First-principles data

cubic diamond (C), (111) surface plane, 10.3 Å film with H-terminated surfaces; optB88-vdW; ionization potential: 3.9 eV
SnGe4S3Te2(11-20) in R3m, rhombohedral, d_slab = 4.0 Å; DFT (r2SCAN); ionization potential: 5.1 eV